{"formula": "AsSF", "sg": "P21", "xc": "rVV10", "crystal density [g/cm3]": 3.581, "⟨dNN⟩ [Å]": 1.992, "unit-cell parameter a [Å]": 4.197, "b [Å]": 5.439, "unit-cell parameter c [Å]": 5.462, "interaxial angle β in the conventional cell [°]": 110.4}
{"formula": "TaAl2", "sg": "Pnma", "xc": "DFT-r2SCAN", "crystal density [g/cm3]": 8.125, "⟨dNN⟩ [Å]": 2.687, "unit-cell parameter a [Å]": 5.668, "b [Å]": 3.828, "unit-cell parameter c [Å]": 8.851, "minimum Al–neighbor distance d_min [Å]": 2.655}